Computed values

We ran r2SCAN meta-GGA on tin hafnium oxide glass (Hf/(Sn+Hf) = 0.28) (remark: a learned potential made the glass) and found that its static dielectric constant is 16.615.